DFT results

PdOsS3 [P-1]
functional: r2SCAN+rVV10
crystal density: 7.73 g/cm3
decomposition energy (negative if stable): 88 meV/atom
cohesive energy (E_coh): 4.87 eV atom⁻¹
DOS(E_F): 0.13 per eV per atom

MgTiO2 [P63/mmc]
functional: r2SCAN+U
crystal density: 4.60 g/cm3
decomposition energy (negative if stable): 62 meV/atom

Cd3Cr8GeS16 [P-4m2]
functional: r²SCAN
crystal density: 4.07 g/cm3
decomposition energy (negative if stable): 20 meV/atom
cohesive energy (E_coh): 3.89 eV atom⁻¹

Mn5Ga3 [P4/mmm]
functional: r²SCAN
crystal density: 7.16 g/cm3
cohesive energy (E_coh): 3.27 eV atom⁻¹
DOS(E_F): 0.57 per eV per atom

Mg2Sc2Se5 [C2/m]
functional: r2SCAN+rVV10
crystal density: 4.36 g/cm3
decomposition energy (negative if stable): 15 meV/atom
cohesive energy (E_coh): 4.58 eV atom⁻¹

ZrGe3 [Pm-3m]
functional: r²SCAN
crystal density: 7.08 g/cm3
decomposition energy (negative if stable): 391 meV/atom
cohesive energy (E_coh): 4.41 eV atom⁻¹
DOS(E_F): 0.55 per eV per atom

GaGeF7 [C2221]
functional: r2SCAN+rVV10
crystal density: 4.68 g/cm3
decomposition energy (negative if stable): 25 meV/atom
cohesive energy (E_coh): 4.19 eV atom⁻¹

Fe7Al8 [C2/m]
functional: r²SCAN
crystal density: 5.23 g/cm3
decomposition energy (negative if stable): 32 meV/atom
cohesive energy (E_coh): 4.31 eV atom⁻¹
DOS(E_F): 0.32 per eV per atom

SrCu2F6 [Pnma]
functional: r²SCAN
crystal density: 4.61 g/cm3
decomposition energy (negative if stable): 28 meV/atom
cohesive energy (E_coh): 4.27 eV atom⁻¹

TiGe3N5 [P21/m]
functional: r²SCAN
crystal density: 4.75 g/cm3
decomposition energy (negative if stable): 102 meV/atom
cohesive energy (E_coh): 4.94 eV atom⁻¹

Nb3MnP4 [Pmm2]
functional: r2SCAN+rVV10
crystal density: 6.29 g/cm3
decomposition energy (negative if stable): 75 meV/atom
cohesive energy (E_coh): 5.66 eV atom⁻¹
DOS(E_F): 0.19 per eV per atom

K6Sr2Ti3Ru4TeO24 [R-3m]
functional: r²SCAN
crystal density: 5.11 g/cm3
decomposition energy (negative if stable): 53 meV/atom
cohesive energy (E_coh): 5.01 eV atom⁻¹